Simulation summary

ScGaAlN3 (No. 156) (lattice parameters set to ScInAlN3 values) was studied in LDA, where its calculated minimum direct band gap equals 1.790 eV.
Li2PbSiO4 (P3121) was studied in revTPSS (remark: doubtful: it includes the strain energy of another functional's geometry), where its formation energy from the elements equals -2.19 eV per atom.
Li2TaPO6 (No. 146) was studied in TPSS, where its electron band mass equals 1.37 mₑ.
Within PBE0@PBE, ordered Ge0.3Si0.7 (No. 8) is found to have a calculated energy band gap of 1.64 eV. Measurements on Ge0.3Si0.7 (alloy, amorphous) find an optical gap of 1.5 eV (film, hydrogenated (a-SiGe:H), Tauc plot).
orthorhombic LaGaO3 (Pnma) was studied in SevenNet-0 (machine-learned potential), where its formation energy from the elements equals -2.72 eV per atom.
Within r²SCAN, SrCaFeNbO6 (F-43m) (remark: doubtful: it includes the strain energy of another functional's geometry) is found to have a formation energy from the elements of -2.66 eV per atom.
Within GFN1-xTB (tight binding), SnSi5C3Ge3 (No. 156) (-0.5% [0001] uniaxial strain) is found to have an average volume per atom of 17.1 Å³/atom.
Tl2CsScF6 (No. 87) was studied in GGA-PBEsol, where its formation energy from the elements equals -2.82 eV per atom.
Sr2Pd5Cd5 (No. 187) was studied in PET-OMAD-S (machine-learned potential), where its formation energy from the elements equals -0.42 eV per atom.
Within GGA-PBE, Ti4TaGa4Al (C2/m) (+2% uniaxial strain along [001], other dimensions held) is found to have a density of states within about 0.2 eV of the Fermi energy of 0.685 states/eV per atom, an energy difference ΔE with respect to the unstrained lattice of 3.632 meV/atom and a uniaxial tensile stress (negative in compression) of 4.116 GPa.
PbTiO2Te (P4/mmm) was studied in LDA (remark: without LO-TO splitting), where its top zone-centre optical mode equals 342 cm-1.
PdNi6Al (P4/mmm) (+1.6% biaxial strain in the (001) plane) was studied in GGA-PBEsol, where its lattice parameter along the a axis equals 3.619 Å, its c equals 6.922 Å, its crystallographic density Dx equals 8.894 g/cm³, its ⟨dNN⟩ equals 2.486 Å, its minimum first-shell coordination distance d_min of Pd equals 2.539 Å and its longest Pd–X distance (X = first-shell neighbor) equals 2.559 Å.
Within r²SCAN, hexagonal LaCl3 is found to have a melting temperature of 918.6 K. Experiment gives it a melting point of 855 °C.
Re2O4Cl5 (No. 1) was studied in rev-vdW-DF2, where its calculated energy band gap equals 0.55 eV.
Pb4Sn3Te7 (No. 12) (+3% strain along [100], no Poisson relaxation) was studied in GGA-PBE (remark: doubtful), where its electron band mass equals 0.13 mₑ.
alpha-quartz SiO2 (P3221) was studied in SevenNet-l3i5 (machine-learned potential), where its ΔE (vs. C2/c phase) equals -0.95 meV/atom.
Cu6SbAsSe8 (Amm2) (+1.5% biaxial strain in the (001) plane, other dimensions held) was studied in LDA, where its calculated energy band gap equals 0.00 eV.
Zr4Cr3N7 (No. 12) (-1% [100] uniaxial strain) was studied in GGA-PBEsol, where its density of states within about 0.4 eV of the Fermi energy equals 0.350 states/eV per atom, its spin polarisation in the vicinity of the Fermi level equals -0.92 %, its maximum spin magnetic moment on a single atom equals 2.556 Bohr magnetons, its energy difference ΔE with respect to the unstrained lattice equals 1.397 meV/atom and its uniaxial tensile stress (negative in compression) equals -4.106 GPa.
InGa5P6 (No. 8) ([100]–[001] shear strain: +2.4%) was studied in GGA-PBE, where its ⟨dNN⟩ equals 2.394 Å, its minimum first-shell coordination distance d_min of In equals 2.511 Å and its longest In–X distance (X = first-shell neighbor) equals 2.552 Å.
luzonite-type Ga0.75In0.25As was studied in PET-OMAD-S (machine-learned potential), where its Vickers hardness HV from an empirical formula equals 4.910 GPa, its longitudinal sound velocity vl (polycrystalline) equals 4.369 km s⁻¹, its polycrystalline transverse sound velocity equals 2.459 km s⁻¹ and its elastic Debye temperature θD equals 282.1 K.
IrPt4Al7 (P2/m) was studied in GGA-PBE, where its average volume per atom equals 17.4 Å³/atom.
Within GGA-PBEsol, Pb2TiNbO6 (P4/mmm) (at 2.5 GPa) is found to have a lattice parameter along the a axis of 3.967 Å, a c of 7.927 Å, a crystallographic density Dx of 8.666 g/cm³, a ⟨dNN⟩ of 2.122 Å, a minimum first-shell coordination distance d_min of O of 1.963 Å and a longest O–X distance (X = first-shell neighbor) of 2.001 Å.
Co12ZnAl3 (No. 123) was studied in GGA-PBE, where its average volume per atom equals 11.4 Å³/atom.
TiFe2Co2Ni7 (No. 115) (lattice parameters set to MnFe2Co2Ni7 values) was studied in GGA-PBEsol, where its ⟨dNN⟩ equals 2.447 Å and its mean distance between the titanium site and the 12 closest atoms equals 2.502 Å.
Sn3O (No. 149) was studied in GGA-PBEsol, where its crystallographic density Dx equals 6.925 g/cm³, its ⟨dNN⟩ equals 2.490 Å, its lattice parameter along the a axis equals 6.142 Å, its c equals 16.39 Å and its mean distance between the tin site and the 2 closest atoms equals 2.591 Å.
A sheet of Cr2PbGeI2 (+0.5% biaxial strain in its plane) was studied in GGA-PBE, where its ⟨dNN⟩ equals 2.793 Å, its distance between the outermost atomic planes equals 7.848 Å, its minimum first-shell coordination distance d_min of I equals 2.816 Å and its longest I–X distance (X = first-shell neighbor) equals 2.873 Å.
Ga3N2P (No. 156) (-3% (0001) biaxial strain) was studied in PET-OMAD-S (machine-learned potential), where its energy difference ΔE with respect to the unstrained lattice equals 19.99 meV/atom and its average in-plane stress (tensile positive) equals -7.776 GPa.
ordered FeSn0.25Ge1.75 (No. 38) (-1% (100) biaxial strain) was studied in GGA-PBE, where its net magnetic moment μ equals 0.37 μB per atom.
Within GGA-PBEsol, Cd2TiGeO6 (R3) (remark: doubtful: it includes the strain energy of another functional's geometry) is found to have a formation energy from the elements of -1.90 eV per atom.
Within GGA-PBE, PbGe (P63/mmc) (at 4.5 GPa) (remark: doubtful) is found to have a ⟨vF⟩ of 9.435 10⁵ m/s.
CaHfNi4Si4 (No. 12) was studied in GGA-PBEsol, where its formation energy from the elements equals -0.75 eV per atom.
MgZn5S5Te (No. 156) was studied in MACE-MPA-0 (machine-learned potential) (remark: without LO-TO splitting), where its top zone-centre optical mode equals 347 cm-1.